First-principles data

HISS run on monoclinic zirconia, N dopant on an O site (NO), O site, CN = 3 (Zr), d_avg = 2.09 Å, M = 0 μB (q = +5), 1 μB (q = +4) (remark: it has rearranged away from the named sites; an unsure charge correction; the host also self-traps holes; such values missed their lab check) finished: vertical photoionization energy (hole release from charge +5) = 2.75 eV
HISS run on anatase titanium dioxide, Fe dopant on a Ti site (FeTi), M_tot = 3 μ_B at q = +1, M_tot = 4 μ_B at q = 0 (remark: the same atoms are lower as another defect; the host also self-traps holes; such values missed their lab check) finished: vertical photoionization energy (hole release from charge +1) = 2.23 eV
r2SCAN meta-GGA run on 4H-SiC (P63mc), C on Si's site next to P on Si's site, on the quasi-cubic site of Si and the quasi-cubic site of Si, net spin 0 μB at charge +1 and 1 μB at charge 0 (remark: one charge is never the lowest (negative U); such energies were too low in their lab check) finished: vertical photoionization energy (electron release from charge 0) = 1.21 eV, vertical emission energy if radiative (hole capture at charge 0) = 1.40 eV
r2SCAN meta-GGA run on monoclinic hafnium oxide, Lu–Lu defect pair (LuHf–LuHf), μ_tot(q = -1) = 1 μB, μ_tot(q = -2) = 0 μB, q = -2 in a metastable atomic configuration (remark: one charge is never the lowest (negative U); the pair isn't bound at some charges; the host also self-traps holes; such energies were too low in their lab check) finished: vertical photoionization energy (hole release from charge -1) = 0.94 eV
r2SCAN meta-GGA run on boron nitride (BN) (F-43m, #216), vanadium dopant on a B site, M_tot = 2 μ_B at q = 0, M_tot = 3 μ_B at q = -1 (remark: such energies were too low in their lab check) finished: vertical photoionization energy (electron release from charge -1) = 0.54 eV, vertical emission energy if radiative (hole capture at charge -1) = 4.46 eV
r2SCAN meta-GGA run on α-quartz SiO2 (P3221), B on Si's site next to P on Si's site, net spin 0 μB at charge 0 and 1 μB at charge -1, in a metastable form at charge 0 (remark: one charge is never the lowest (negative U); such energies were too low in their lab check) finished: vertical photoionization energy (electron release from charge -1) = 3.66 eV, vertical emission energy if radiative (hole capture at charge -1) = 2.95 eV
r2SCAN meta-GGA run on wurtzite aluminum nitride (P6₃mc, #186), H–Mg defect pair (Hᵢ–Mg_Al), μ_tot(q = 0) = 0 μB, μ_tot(q = -1) = 1 μB, q = -1 in a metastable atomic configuration (remark: one charge is never the lowest (negative U); such energies were too low in their lab check) finished: vertical photoionization energy (electron release from charge -1) = 4.02 eV, vertical emission energy if radiative (hole capture at charge -1) = 0.89 eV
HISS run on HZO (HfZrO₄) (Pc, #7), vacancy–Sc defect pair (VO–ScHf), 2Hf+2Zr-coordinated O site (mean 2.19 Å), net spin polarization 1 μB in the -2 charge state and 0 μB in the -3 charge state, -3 state taken in its metastable configuration (remark: the pair isn't bound at some charges; such values missed their lab check) finished: vertical photoionization energy (electron release from charge -3) = 0.99 eV
HSE06 hybrid DFT run on bixbyite indium oxide (Ia-3, #206), Mn dopant on an In site (MnIn), In sublattice position coordinated by 6 O atoms, mean separation 2.18 Å, total spin magnetization 3 μB (charge state +1), 4 μB (charge state 0), metastable state of the 0 defect (remark: such energies were too low in their lab check) finished: vertical photoionization energy (electron release from charge 0) = 1.92 eV
HSE06 hybrid DFT run on zinc-blende gallium arsenide (F-43m, #216), O dopant on an As site (OAs), M_tot = 0 μ_B at q = +1, M_tot = 1 μ_B at q = 0 (remark: one charge is never the lowest (negative U); such energies were too low in their lab check) finished: vertical photoionization energy (electron release from charge 0) = 0.76 eV, vertical emission energy if radiative (hole capture at charge 0) = 0.59 eV, vertical photoionization energy (hole release from charge +1) = 1.34 eV
r2SCAN meta-GGA run on A-lanthanum oxide, vanadium dopant on a La site, M_tot = 1 μ_B at q = +3, M_tot = 0 μ_B at q = +2 (remark: one charge would lose its carrier to a band; the host also self-traps holes; such energies were too low in their lab check) finished: vertical photoionization energy (hole release from charge +3) = 0.73 eV
DD-r2SCAN run on α-alumina, Si dopant on an Al site (SiAl), M_tot = 0 μ_B at q = -1, M_tot = 1 μ_B at q = -2 (remark: it has rearranged away from the named sites; such values missed their lab check) finished: vertical photoionization energy (electron release from charge -2) = 3.82 eV, vertical emission energy if radiative (hole capture at charge -2) = 6.33 eV
r2SCAN meta-GGA run on β-Si3N4 (P63/m), C on Si's site, net spin 0 μB at charge -2 and 1 μB at charge -3 (remark: one charge is never the lowest (negative U); such energies were too low in their lab check) finished: vertical photoionization energy (electron release from charge -3) = 1.93 eV, vertical emission energy if radiative (hole capture at charge -3) = 3.05 eV
r2SCAN meta-GGA run on cubic yttrium oxide (Ia-3, #206), Sb dopant on an Y site (SbY), Y site, CN = 6 (O), d_avg = 2.28 Å, M = 1 μB (q = -1), 0 μB (q = -2) (remark: one charge is never the lowest (negative U); such energies were too low in their lab check) finished: vertical photoionization energy (electron release from charge -2) = 2.17 eV
HSE06 hybrid DFT run on rutile tin dioxide (P4₂/mnm, #136), Bi dopant on a Sn site (BiSn), M_tot = 1 μ_B at q = 0, M_tot = 0 μ_B at q = -1 (remark: such energies were too low in their lab check) finished: vertical photoionization energy (electron release from charge -1) = 1.14 eV, vertical emission energy if radiative (hole capture at charge -1) = 1.72 eV
HISS run on alpha-germanium, Sb–P defect pair (SbGe–PGe), M_tot = 0 μ_B at q = +2, M_tot = 1 μ_B at q = +1 (remark: one charge is never the lowest (negative U); the pair isn't bound at some charges; such values missed their lab check) finished: vertical photoionization energy (electron release from charge +1) = 0.76 eV, vertical emission energy if radiative (hole capture at charge +1) = 0.31 eV